* Ir (space group Fm-3m), Sc on Ir's site at the 1/2⟨110⟩ edge dislocation, Burgers vector 1/2⟨110⟩, line along ⟨112⟩, glide plane (111), one defect per 9.4 Å of line: DFT (PBEsol) shortest interatomic distance to Sc at the core 2.65 Å, net charge of Sc at the dislocation core from Löwdin population analysis 0.23 e, lowest-energy site to core center distance 3.4 Å, ΔV/V (Voronoi) of its most favorable site in the clean core 8.3 %
* hexagonal Ru (space group P6_3/mmc), substitutional Sc on the Ru site at a prismatic ⟨a⟩ edge dislocation, dislocation with 1/3⟨11-20⟩ Burgers vector on the (1-100) slip plane, line sense along [0001], supercell length 8.5 Å per defect along the line: DFT (PBEsol) distance between Sc and its closest neighboring atom in the bulk 2.68 Å, Löwdin charge of Sc in the bulk 0.22 e
* single interstitial Sc atom in a-Al2O3, in the +3 charge state, mean over the most stable site of each cell: r2SCAN meta-GGA (remark: this method missed its lab check; a learned potential made the glass) nearest-neighbor distance of Sc 1.99 Å